Computed values

When germanium-silicon-antimony-selenium glass (27 at.% Ge, 14 at.% Si, 11 at.% Sb and 48 at.% Se) is calculated with r2SCAN+D3 (remark: a learned potential made the glass), the formation energy is -0.156 eV atom⁻¹.

When germanium-silicon-selenium-sulfur glass (26 at.% Ge, 6 at.% Si, 30.6 at.% Se and 37.4 at.% S) is calculated with r2SCAN+D3 (remark: a learned potential made the glass), the formation energy is -0.281 eV atom⁻¹.

When amorphous Ge30S58.8Te11.2 is calculated with r2SCAN+D3 (remark: a learned potential made the glass), the formation energy is -0.218 eV atom⁻¹.

We ran r2SCAN on La21.8Si14.2Y3.6O48.3N12.1 glass (remark: a learned potential made the glass) and found that its formation energy is -3.053 eV atom⁻¹.

We ran r2SCAN on Si-Y-Sc-O glass (cation ratio Si:Y:Sc = 50:26:24) (remark: a learned potential made the glass) and found that its formation energy is -3.320 eV atom⁻¹.

When Si18.2Al15.4Sc6.9O38.7N20.8 glass is calculated with r2SCAN (remark: a learned potential made the glass), the formation energy is -2.396 eV atom⁻¹.

We ran r2SCAN on Si23.1Y16.7O37.9N22.3 glass (remark: a learned potential made the glass) and found that its formation energy is -2.566 eV atom⁻¹.

We ran r2SCAN+D3 on gallium-antimony-tellurium-selenium glass (12 at.% Ga, 13 at.% Sb, 27.8 at.% Te and 47.2 at.% Se) (remark: a learned potential made the glass) and found that its formation energy is -0.194 eV atom⁻¹.

We ran r2SCAN+D3 on germanium-antimony-tellurium-selenium glass (8 at.% Ge, 11 at.% Sb, 69.7 at.% Te and 11.3 at.% Se) (remark: a learned potential made the glass) and found that its formation energy is 0.029 eV atom⁻¹.

When La24.8Si14O53.2N8 glass is calculated with r2SCAN (remark: a learned potential made the glass), the formation energy is -3.195 eV atom⁻¹.